DFT results

[HSE06 on r²SCAN geometries] additional nickel atom in the amorphous La2Hf2O7 matrix, charge state 0, ground-state site in each structural model, averaged over models (remark: not checked against measurements; a learned potential made the glass): incorporation energy relative to an isolated Ni atom = -1.91 eV
[TASK] an O vacancy with added H near the interface of amorphous HfO2 on amorphous SiO2, 5.5 Å into the amorphous SiO2 from interface 1 (remark: one site in one model; one charge is only metastable; the passivant doesn't stay bonded at the defect; the same calculation in HSE06 missed its lab check): trap energy E_T − E_V for the +3/+1 transition, with respect to the a-HfO2 valence band = -0.03 eV, trap energy E_T − E_V for the +2/+1 transition, with respect to the a-HfO2 valence band = -1.87 eV
[r²SCAN ΔSCF on r²SCAN+rVV10 geometries] bare Pd(111), C atom (bonded to N and 2 C, and to Pd of the surface) of intact adsorbed aniline, coverage 0.95 per nm² (remark: not checked against measurements): core-level C 1s binding-energy shift (relative to C bonded to N and 2 C in gaseous aniline, after adding the adsorbate-free surface's work function) = -0.49 eV, initial-state part of the C 1s shift (relative to C bonded to N and 2 C in gaseous aniline, after adding the adsorbate-free surface's work function) = 2.57 eV, final-state (screening) part of the C 1s shift (relative to C bonded to N and 2 C in gaseous aniline, after adding the adsorbate-free surface's work function) = -3.06 eV
[DFT (r2SCAN)] C substituting for O, with H added, near the a-Al2O3/a-InGaZnO4 interface, 6.3 Å into the a-InGaZnO4 from interface 2 (remark: one site in one model; the defect moves or rebonds away from this site; an unsure charge correction; its depth differs with its charge; the passivant doesn't stay bonded at the defect; includes a wider rearrangement of the stack; not checked against measurements): E_B, positive when bound, relative to interstitial H 4.7 Å deep in amorphous InGaZnO4, E_F = E_VBM of amorphous InGaZnO4 = -0.99 eV, hydrogen binding energy with respect to interstitial H 4.7 Å into amorphous InGaZnO4 (positive = bound), Fermi level in the middle of the amorphous InGaZnO4 band gap = -0.99 eV, E_b(H) referenced to H interstitial 4.7 Å inside a-InGaZnO4, bound > 0, E_F = E_C of a-InGaZnO4 = -0.99 eV
[r²SCAN+rVV10 on r²SCAN geometries] bare Si(100)-p(2×2) surface with asymmetric dimers, one impact of a neutral 50 eV Ne atom, normal incidence, impact parameter 1.79 Å to a topmost Si and 0.84 Å to a second Si 1.4 Å below the top, T = 0 K (remark: not checked against measurements; not converged with the k-mesh; one trajectory, not a mean): net energy change after the Ne impact: relaxed slab with the Ne plus whatever left it at rest, minus pristine slab plus free Ne = 9.47 eV
[PBEsol ΔSCF on r²SCAN+rVV10 geometries] AlN(0001), with three F for every four top Al atoms, surface Al atom (bonded to 3 N, and to N of the adsorbate; 1.7 Å below the adsorbate-free surface's top heavy atom) beside intact adsorbed pyridine, coverage 1.00 per nm² (remark: its lab check passed, but had no case like this; the slab has an unscreened polarization field; the slab's own field lowers the top's lines by roughly 0.55 eV against the substrate's; its calibration, in a metal, may not carry over; a bond of the surface opens): Al 2p3/2 binding energy (referenced to the vacuum level of the adsorbate-free surface, calibrated to one measured line) = 79.89 eV
[DD-RSH-CAM] Ge4 S3 Se1 (P-1), Sb_{S} defect, ordered alloy, Wyckoff position 2i, coordinated by 3 Ge at an average distance of 2.44 Å (remark: a further charge may be stable; this method missed its lab check): minimum stable charge state = -1 e
[r²SCAN on r²SCAN+rVV10 geometries] hydroxylated monoclinic HfO2(-111), with 2.3 terminal OH and 2.3 bridging OH per nm², C atom (bonded to 3 H and O; C-O 1.43 Å; one of 3 alike) of intact adsorbed Ti(OMe)4, coverage 0.76 per nm² (remark: a bond of the surface opens): ground-state Bader charge of C = 0.45 e, final-state partial charge on C from Bader analysis, including the charge of the core hole = -0.59 e, extra electrons in the adsorbate's Bader volumes with the core hole relative to the ground state (overestimate of charge transfer) = 0.16, range (max − min) of C 1s shifts over like atoms in the initial-state approximation = 0.43 eV